First-principles data

| formula | space group | case | lab value | functional | remark | result |
|---|---|---|---|---|---|---|
| In4Al3Sb4As3 | No. 44 | - | - | HSE12 | - | calculated minimum vertical band gap 1.079 eV |
| ZrGe | No. 194 | wurtzite input cell | - | LAK | doubtful: it includes the strain energy of another functional's geometry | ΔE (vs. Pnma phase) 408.1 meV atom⁻¹ |
| Cs5AuO2Te | No. 123 | +1.5% [001] uniaxial strain | - | SCAN+rVV10 | - | reflectance (589 nm) 13.27 %; refractive index at 589 nm 2.146; 589 nm extinction coefficient 0.015; refractive index at 193 nm 1.412; 193 nm extinction coefficient 1.010 |
| Hf2Zr2S5Te3 | No. 6 | -2.4% [001] uniaxial strain | - | r2SCAN+D3(BJ) | - | longest center-to-vertex distance in the Hf coordination polyhedron 2.877 Å; average lateral strain 0.546 % |
| WTlOCl4 | No. 12 | - | - | mBEEF | doubtful: it includes the strain energy of another functional's geometry | heat of formation -1.3 eV/atom |
| BaSb3 | No. 14 | - | - | vdW-DF-C09 | doubtful: the gap is so narrow that the bands may be inverted | conduction-band effective mass 1.51 mₑ |
| HfTaSe4 | No. 164 | - | - | r2SCAN+D3(BJ) | - | near-Fermi-level density of states (DOS, window half-width ≈ 0.2 eV) 0.389 states/eV per atom |
| CdMn2GeO6 | No. 146 | in the unit cell of MgMn2GeO6 | - | DFT (PBEsol) | - | largest on-site spin moment 4.038 μ_B |
| SnGeO3 | P21/m | - | - | rev-vdW-DF2 | doubtful: it relaxed to a cell whose proportions differ from the given one's by over 8% | calculated minimum vertical band gap 1.613 eV |
| MnRhCoGe | No. 216 | - | - | DFT (PBEsol) | - | heat of formation -0.3 eV/atom |
| Lu3InN2 | No. 194 | - | - | r2SCAN meta-GGA | - | near-Fermi-level density of states (DOS, window half-width ≈ 0.4 eV) 0.268 states/eV per atom |
| Y3GeC | No. 221 | - | - | TM | - | volume 22 Å³/atom |
| AgInS | Ima2 | - | - | vdW-DF-cx | - | volume 25 Å³/atom |
| HfMoN2 | No. 187 | biaxial ε_∥ = -0.75%, (10-10) plane | - | r2SCAN meta-GGA | - | near-Fermi-level density of states (DOS, window half-width ≈ 0.2 eV) 0.355 states/eV per atom; energy relative to the unstrained structure 1.701 meV atom⁻¹; ⟨σ_∥⟩ (tension positive) -3.099 GPa |
| Pb2MgSbAs | Cmc21 | - | - | HSE06 hybrid DFT | - | calculated minimum vertical band gap 0.581 eV |
| V5Se4 | No. 87 | - | - | r2SCAN meta-GGA | - | volume 16 Å³/atom |
| HgGaBr4 | No. 2 | - | - | GW (G0W0 from r2SCAN) | - | calculated minimum vertical band gap 4.389 eV |
| ZrTiPd2Si2 | No. 160 | biaxial ε_∥ = +2.4%, (11-20) plane | - | r2SCAN-L | - | calculated electronic band gap 0.5 eV |
| ScAuPd4 | No. 216 | in the unit cell of ErAuPd4 | - | rev-vdW-DF2+U+SOC | - | near-Fermi-level density of states (DOS, window half-width ≈ 0.2 eV) 0.644 states/eV per atom |
| MnGeO3 | No. 63 | - | MnGeO3 (orthopyroxene (enstatite type), Pbca): ordered moment 4.37 μB (for Mn, 1.1 K, first Mn sublattice, neutron diffraction) | LDA+U | not the ground state | largest on-site spin moment 4.483 μ_B |
| Al4Si3GeO14 | No. 166 | - | - | DFT (PBEsol) | - | strong optical absorption onset E_onset at 10 μm⁻¹ 4.333 eV; reflectance (589 nm) 11.07 %; refractive index at 589 nm 1.997; 589 nm extinction coefficient 0.000; refractive index at 193 nm 2.178; 193 nm extinction coefficient 0.225 |
| V7Rh | I4/mmm | -3% biaxial strain in the (001) plane, other dimensions held | - | LAK | - | calculated electronic band gap 0.0 eV |
| CuMoF6 | No. 194 | - | - | TM | - | net magnetic moment μ 0.1 μB per atom |
| Ba2VO4 | No. 139 | - | - | DFT (PBEsol) | - | near-Fermi-level density of states (DOS, window half-width ≈ 0.2 eV) 0.393 states/eV per atom; electron spin polarization in an energy window around E_F 82.85 %; Hill-averaged shear modulus G_H 55.97 GPa; Hill Young's modulus E_H 144.7 GPa; stiffness matrix element C11 209.0 GPa; stiffness matrix element C12 86.22 GPa |
| Ge7C3 | No. 8 | - | - | r2SCAN meta-GGA | - | volume 16 Å³/atom |
| Li3Ag2Cu | No. 38 | biaxial ε_∥ = -3%, (001) plane | - | r2SCAN meta-GGA | - | longest center-to-vertex distance in the Ag coordination polyhedron 2.913 Å; strain perpendicular to the (001) plane 3.275 % |
| SnAt2 | No. 186 | - | - | DFT-LDA | - | conduction-band effective mass 0.18 mₑ |
| Fe3Mn2Ni5 | No. 156 | - | - | MACE-MPA-0 (machine-learned potential) | - | stiffness matrix element C44 63.47 GPa; isotropic Poisson ratio (VRH) 0.306; longitudinal sound speed in the polycrystalline material 5.702 km s⁻¹; transverse sound velocity v_t of the polycrystalline aggregate 3.016 km s⁻¹; θ_D^el 449.4 K |
| Ga2Sb2NP3 | No. 156 | - | - | PET-OMat-S (machine-learned potential) | - | heat of formation 0.1 eV/atom |
| Co3Ni | No. 139 | - | - | MS-B86bl | - | net magnetic moment μ 1.5 μB per atom |
| CuGaOSe | P3m1 | at 2.5 GPa | - | HSE03 | - | calculated electronic band gap 0.7 eV |
| Zr2Ta2C3 | No. 12 | - | - | r2SCAN+rVV10 | - | calculated electronic band gap 0.0 eV |